First-principles data

HSE gives N-on-O substitution close to the Al2O3/GaN(0001) heterointerface (1.8 Å into the amorphous Al2O3 from interface 2, the N face, (000-1), of GaN against Al2O3, at a site bonded to 3 Al) (remark: one site in one model; one charge is only metastable; the glass itself may hold the carrier; a lower electronic state wasn't relaxed; includes a wider rearrangement of the stack; this method missed its lab check; includes rebonding) an ET,vert(+3→+2) − EV(GaN) of 1.41 eV, a structural relaxation energy after vertical charging, q = +3 to q = +2 of 1.80 eV and a ΔQ = (Σ mi ΔR_i²)^½ between charge states +3 and +2 of 6.2 amu^½ Å.
r²SCAN on HSE06 geometries predicts that a substitutional Si impurity at the Al site (Si_Al) in θ-Al2O3 [C2/m] (charge 0, spin 1/2, on the Al site with 4 O at a mean 1.77 Å, about C1 symmetry, nucleus: Si with 4 O at 1.69 to 1.75 Å, part of the defect and with the most spin) (remark: this charge is never the stable one; the isotropic part lacks core polarization) has a ²⁹Si isotropic hf coupling (Axx + Ayy + Azz)/3 of -632 MHz and a ²⁹Si anisotropic HFCC A_aniso (A∥ = A_iso + 2A_aniso) of -35.7 MHz.